Simulation summary

gaseous BH2I, name: iodoborane; G0W0@ωB97X-D3(BJ)//ωB97X-D3(BJ) (remark: not checked against measurements); binding energy of occupied level 6 (counted from the highest, with levels of like energy grouped): 21.8 eV